Computed values

Crystal & Case & Theory & Remark & ¹¹⁵In nuclear quadrupole coupling constant (C_Q) [MHz] \\
\hline
amorphous InGaZnO4 & In atom (bonded to 5 O; to 6 O without the defect; 3.43 Å from the defect) (the lower in coupling of 2 such) at interstitial H (charge -1; as a hydroxyl; nearest metals Zn at 2.4 Å, Zn at 2.4 Å, Zn at 2.4 Å, Zn at 2.9 Å and Zn at 3.0 Å) & LAK on r²SCAN geometries & such values missed their lab check, which had only other elements; a learned potential made the glass; metals trap two of the electrons, and in HSE06 such forms are almost never as stable as charge +1; includes a lasting rearrangement of the glass; the sign means little, as η is near 1 & -115 \\